Computed values

rev-vdW-DF2 gives OC(O)CC(O)O(ads) → CC(O)O(ads) + CO2(ads) on Pt(111) (remark: this method missed its lab check) an activation energy (E_a) relative to the adsorbed reactant state of 0.75 eV. RPBE//rev-vdW-DF2 gives Si2H6* → 2 SiH3* on Si-terminated C54 TiSi2(111) with 1.7 C6H6/nm² preadsorbed (supercell area of 1.82 nm²) (remark: an adsorbed state may be short-lived; it may split as it lands; the saddle is mainly another motion than the bond's breaking; further bonds break past the saddle; the reactant is unbound in this method, so this means little) an activation energy (E_a) relative to the adsorbed reactant state of 0.39 eV. optB88-vdW//rev-vdW-DF2 gives the reaction Ir(CH2CHCHCH2)(Cp)* → Ir(CH2CHCHCH2)* + (Cp)* on Ir(211) precovered with 5.5 H per nm² (1.82 nm² cell) (remark: the same calculation in rev-vdW-DF2 missed its lab check on clean surfaces' barriers; the barrier may be far too high, as the path may not begin at the reactant's lowest pose; DFT didn't follow the whole path) an activation energy (E_a) relative to the adsorbed reactant state of 1.56 eV and a transition-state energy relative to the gas-phase reactant of -1.73 eV. r2SCAN+rVV10//rev-vdW-DF2 gives the dissociation of adsorbed Al(CH2CHCH2)Cl into adsorbed AlCl and CH2CHCH2 on the Al-terminated NiAl(100) surface (remark: the same calculation in rev-vdW-DF2 missed its lab check; the saddle has no imaginary mode on a rigid slab; the barrier may be too low, as DFT didn't follow the whole path) an activation energy (E_a) relative to the adsorbed reactant state of 0.26 eV. rev-vdW-DF2 predicts that the reaction Ru(EtCp)2* → Ru(cyclo[C(CH2CH3)CCHCHCH])(EtCp)* + H* on Ru(10-15) (remark: this method missed its lab check; an adsorbate's ring lies on the surface, and has nearly left its metal; the barrier may be too low, as DFT didn't follow the whole path) has an activation energy (E_a) relative to the adsorbed reactant state of 0.56 eV. optB88-vdW//rev-vdW-DF2 predicts that the surface reaction SiH3N(CH3)2(ads) → SiH2N(CH3)2(ads) + H(ads) on Ni/Si-terminated NiSi(111) initially covered with N(CH3)2 at 3.5 per nm² (supercell area of 1.16 nm²) (remark: the same calculation in rev-vdW-DF2 missed its lab check on clean surfaces' barriers; an adsorbed state may be short-lived; the barrier may be far too high, as the path may not begin at the reactant's lowest pose; getting through the layer probably has a higher barrier) has an activation energy (E_a) relative to the adsorbed reactant state of 0.75 eV. r2SCAN+rVV10//rev-vdW-DF2 predicts that N2* → 2 N* on silicon-terminated NbSi2(10-12) precovered with 15.6 silicon atoms per square nanometre (supercell area of 1.53 nm²) (remark: the same calculation in rev-vdW-DF2 missed its lab check on clean surfaces' barriers; the surface itself rearranges; the layer rearranges into a lower form than its reference; an adsorbed state may be short-lived; the layer has a lower arrangement that the search missed; the barrier may be far too high, as the path may not begin at the reactant's lowest pose; the layer is metastable) has an activation energy (E_a) relative to the adsorbed reactant state of 1.22 eV. optB88-vdW//rev-vdW-DF2 predicts that the reaction Rh(cod)(Cp)* → Rh(cod)* + (Cp)* on Rh(211) precovered with 7.9 NH per nm² (1.78 nm² cell, cod: 1,5-cyclooctadiene) (remark: the same calculation in rev-vdW-DF2 missed its lab check on clean surfaces' barriers) has an activation energy (E_a) relative to the adsorbed reactant state of 2.05 eV and a transition-state energy relative to the gas-phase reactant of 0.82 eV.